Computed values

crystal & symmetry & method & result \\
\hline
zinc nickel oxide ZnNi$_4$O$_5$ & C2/m, monoclinic & r2SCAN & maximum on-site magnetic moment 1.59 Bohr magnetons; saturation magnetic polarisation J$_s$ 0.00 T; lowest energy among non-FM spin configurations, referenced to FM -124 meV per magnetic atom \\
SnCdAg$_2$Se$_3$S & Cm, monoclinic & HSE06 & frequency of the highest optical mode at Γ calculated with the HSE06 hybrid functional, neglecting LO–TO splitting 323 cm^-1; IR intensity of the strongest mode (HSE06) 308 km/mol per formula unit; volume-normalised total infrared band strength at the HSE06 level 6.15 km/mol per Å³; relative contribution of the most intense peak to the total infrared intensity at the HSE06 level 23 %; strongest IR-active phonon frequency from the HSE06 hybrid functional 323 cm^-1 \\